an isolated slab with 8 metal-atom layers built from bulk ferroelectric Pca21 Hf0.5Zr0.5O2 in the (101) orientation (polar axis c, Hf and Zr in alternate planes, with 3 H2O taken up on each face per 37 Å² cell) was studied in r2SCAN+rVV10 (remark: not checked against measurements; it may have no barrier to the lower form; only metastable), where its film-center polar displacement along the bulk polar direction divided by the bulk polar displacement equals 63 %, its magnitude of the in-plane relative cation–anion displacement in the middle of the slab equals 0.184 Å and its polar cation shift u_⊥ w.r.t. anions (film center, toward the + face) equals 0.071 Å. surface decomposition of SiClI* to SiCl* + I* on the Si termination of NiSi2(111) was studied in r2SCAN+rVV10//rev-vdW-DF2 (remark: the same calculation in rev-vdW-DF2 missed its lab check; no saddle, as the path falls straight to the products; the top lies below the separated reactants or products), where its proposed-path barrier height above the adsorbed initial state equals -0.09 eV. Within rev-vdW-DF2, CCCC* ⟶ 2 C2* on tetragonal WSi2(112) with Si termination (remark: the saddle has no imaginary mode on a rigid slab; the surface itself rearranges) is found to have a d(C–C) at the saddle point for the bond being cleaved of 2.82 Å, a net QTAIM charge on the adsorbate in the transition state of -4.65 e and a zero-point energy correction to the forward activation energy of -0.11 eV. Within ωB97M-V//ωB97X-D3(BJ), the gas-phase dissociation RhCp(CO)(OH2)⁻ (in loosely held pieces) → Rh(CO)(OH2) + Cp⁻ (remark: not checked against measurements) is found to have a fragmentation energy at 0 K of 2.17 eV. Within r2SCAN with HSE06 band edges, As substituting for C in B4C (boron carbide) (Cm) (on the 2a site with 6 B neighbours at a mean 1.74 Å) (remark: such peaks were too low in GaN; this method missed its lab check on levels) is found to have an emission peak energy for radiative hole capture in charge state -1 of 2.37 eV. Within harmonic transition-state theory on optB88-vdW//rev-vdW-DF2, Al(CH3)I* decomposition to AlI* + CH3* on an Al-terminated γ-TiAl(110) slab (remark: the same calculation in rev-vdW-DF2 missed its lab check on barriers) is found to have a log10 of the rate constant of the forward reaction in s⁻¹ at 200 °C of 8.1, a log10 of the rate constant of the forward reaction in s⁻¹ at 300 °C of 8.8, a log10 of the rate constant of the forward reaction in s⁻¹ at 400 °C of 9.3 and a log₁₀(k_−1/s⁻¹), reverse step, per site with θ = 1 for each reacting adsorbate, T = 300 °C of 11.1. Within r2SCAN+rVV10, a free-standing (001) film of 8 cation layers cut from polar orthorhombic (Pca21) HfO2 (polar axis c, with 1 × (F⁻ added on the positive face and O replaced by F on the negative face) per 26 Å² cell) (remark: not checked against measurements) is found to have a cation layer 7–8 spacing change vs. bulk (layer 1 at the positive polar face) of -1.0 %. Within r2SCAN, an O atom (neighbours Ga at 1.89 Å (which has 4 O), Zn at 1.95 Å (4 O), In at 2.18 Å (5 O), Zn at 2.21 Å (4 O); 2.48 Å from the defect) at an O vacancy holding one H (charge +1; as H on metal; the missing O was bonded to 1 Ga and 2 Zn; nearest metals Zn at 2.1 Å, Ga at 2.2 Å, Zn at 2.5 Å, Zn at 3.3 Å and Ga at 3.8 Å) in amorphous InGaZnO4 of low density (5.53 g/cm³) (remark: not checked against measurements; a learned potential made the glass; includes a lasting rearrangement of the glass; without the cell's charged background, about 0.2 eV higher per unit of positive charge; with the core hole its sign may differ) is found to have an O 1s binding energy shift in the initial-state approximation, relative to the O mean in the pristine film of 0.76 eV and an initial-state O 1s core-level binding energy shift relative to the same atom in the defect-free structure of 0.88 eV. the product complex of the gas-phase silylation Mo(CH2CHCH2)Cp(CO)2 + Si2H6 → Mo(SiH3)Cp(CO)2 + SiH3CH2CHCH2 (singlet) was studied in r2SCAN-D4//ωB97X-D3(BJ) (remark: not checked against measurements), where its enthalpy at 298 K with respect to the infinitely separated reactants equals -37.7 kJ mol⁻¹. Within rev-vdW-DF2, dissociation of adsorbed COH into adsorbed OH and adsorbed C on the Si-terminated (112) surface of tetragonal MoSi2 is found to have a breaking C-O bond distance at the TS of 1.73 Å, a TS imaginary mode frequency with a frozen slab (absolute value) of 352 1/cm, a net QTAIM charge on the adsorbate in the transition state of -1.99 e and a zero-point energy correction to the forward activation energy of -0.05 eV. Within r2SCAN ΔSCF on r2SCAN+rVV10 geometries, a C atom (in C6H10; bonded to 2 C, and to O of the surface) of reacted 3-hexyne (inserted into a surface Si-O bond) on dried amorphous SiO2, with strained, exposed Si and 1.4 free OH per nm² (coverage 0.69 per nm²) (remark: not checked against measurements; one small patch, and a learned potential made the glass; the surface is metastable, as it has a lower form; other products may be lower) is found to have a core-level C 1s binding-energy shift (relative to C bonded to 2 C in gaseous hexyne) of 2.11 eV, an initial-state part of the C 1s shift (relative to C bonded to 2 C in gaseous hexyne) of 3.20 eV and a final-state (screening) part of the C 1s shift (relative to C bonded to 2 C in gaseous hexyne) of -1.09 eV. the aqueous cleavage of the Si-N bond of Si(NH2)2(OH)-NHSiH3 (a cluster model of silicon nitride) by water (3 further explicit waters, in pure water, associative path) was studied in ωB97M-V/SMD//B3LYP-D4 (remark: this method missed its lab check; in ωB97M-V/SMD it lies below a neighboring minimum, so is no barrier from that side), where its free energy of the second transition state (2 hydrogen transfers) with respect to the isolated reactants at 25 °C equals 55.3 kJ mol⁻¹ and its G(TS4) − G(separated reactants) for H transfer at 25 °C equals 26.3 kJ mol⁻¹. N on O's site in amorphous In-Ga-Zn oxide (In:Ga:Zn = 10:1:1) (mean over sites, Fermi level at the conduction band minimum, against ½N2 and ½O2) was studied in HSE06 (remark: a learned potential made the glass; not checked against measurements, and a related check on crystals missed), where its formation energy of the defect in the +1 charge state equals 5.05 eV and its formation energy of the defect in the -1 charge state equals 4.30 eV. missing O atom near the interface of amorphous HfO2 with amorphous InGa3Zn2O8 (2.0 Å into the amorphous HfO2 from interface 2, total charge +1, reaction: H in the O vacancy → the vacancy + H on a nearby anion) was studied in HSE06 + transition-state theory with a kT/h prefactor (remark: one path at one site in one model; may include a change elsewhere in the stack; not checked against measurements), where its lg(k_f/s⁻¹), ZPE-corrected, at 125 °C equals -16.0 and its lg(k_f/s⁻¹), ZPE-corrected, at 400 °C equals -4.0. Cl_Si substitution at the Σ11 (113)[1-10] STGB in CaF2-type CoSi2 (1.07 solute atoms per nm²) was studied in RPBE (remark: not checked against measurements), where its segregation energy relative to the equivalent site in bulk CoSi2 (negative if bound), most stable site equals -1.12 eV. Within ωB97M-V//ωB97X-D3(BJ), cleavage of free CHF2CHF⁺ into CHF2 and CHF with the charge remaining on CHF2 (parent molecule: 1,2,2-trifluoroethyl radical) (remark: not checked against measurements) is found to have a fragmentation energy at 0 K of 3.14 eV. Within transition-state theory with Eckart tunneling on ωB97M-V//ωB97X-D3(BJ), the gas-phase ligand exchange NbI5 + SiH3N(CH3)2 → Nb(N(CH3)2)I4 + SiH3I (remark: not checked against measurements) is found to have a log10 of the high-pressure-limit rate constant (cm³ molecule⁻¹ s⁻¹) at 100 °C of -23.4, a log10 of the high-pressure-limit rate constant (cm³ molecule⁻¹ s⁻¹) at 200 °C of -22.0, a log10 of the high-pressure-limit rate constant (cm³ molecule⁻¹ s⁻¹) at 300 °C of -21.0 and a log10 of the high-pressure-limit rate constant (cm³ molecule⁻¹ s⁻¹) at 400 °C of -20.3. Within r2SCAN, Na_Cu in a-Cu50Ta50 (mean over sites) (remark: a learned potential made the glass) is found to have an atoms-in-molecules (AIM) charge on Na of 0.71 e, a Bader atomic volume of Na of 6.8 Å^3, a Na magnetic moment of 0.0 μ_B and a distance from Na to its nearest neighbor of 2.50 Å. the decomposition of surface-bound MoI2 to surface-bound MoI and iodine adatom on Mo(321) was studied in harmonic transition-state theory on rev-vdW-DF2 (remark: this method missed its lab check on barriers; DFT didn't follow the whole path), where its log10 of the rate constant of the forward reaction in s⁻¹ at 200 °C equals 9.6, its log10 of the rate constant of the forward reaction in s⁻¹ at 300 °C equals 10.1, its log10 of the rate constant of the forward reaction in s⁻¹ at 400 °C equals 10.4 and its log₁₀(k_−1/s⁻¹), reverse step, per site with θ = 1 for each reacting adsorbate, T = 300 °C equals 10.6. Within B2GP-PLYP-D3(BJ)//ωB97X-D3(BJ), the gas-phase dissociative ionization e⁻ + BCl(OtBu) → B(OtBu)⁺ (as loosely held pieces) + Cl + 2 e⁻ (remark: not checked against measurements) is found to have an E_th (thermochemical, 0 K) of 11.16 eV. Within r2SCAN-D4//ωB97X-D3(BJ), the reaction As2H4(g) + e⁻ → AsH2AsH(g) + H⁻(g) (parent molecule: diarsane) (remark: not checked against measurements) is found to have an E_th (thermochemical, 0 K) of 2.29 eV. A surface Al atom (bonded to 6 O; 2.0 Å below the adsorbate-free surface's top heavy atom) beside reacted HCl (split into Cl (on Al) and H (on O)) on amorphous Al2O3 surface with OH at an areal density of 7.2 nm⁻² (coverage 0.90 per nm²) was studied in r2SCAN ΔSCF on r2SCAN+rVV10 geometries (remark: its lab check passed, but had no case like this; one small patch, and a learned potential made the glass; the surface is metastable, as it has a lower form; other products may be lower), where its Al 2p3/2 core-level shift with respect to the substrate line equals 0.83 eV, its Al 2p3/2 core-level shift excluding final-state screening, relative to the same line of the substrate equals 0.60 eV and its final-state component of the Al 2p3/2 CLS (referenced to the substrate line) equals 0.23 eV. ZnF* dissociation to Zn* and F* on the Ru(0001) surface was studied in RPBE//rev-vdW-DF2, where its activation barrier relative to the adsorbed reactant equals 0.66 eV. Within RPBE-D3//r2SCAN+rVV10, ZrCl4 on a free-standing graphene monolayer (coverage 0.77 per nm², intact) (remark: not checked against measurements) is found to have an adsorbate binding energy E_b (more negative = stronger binding) of -0.42 eV.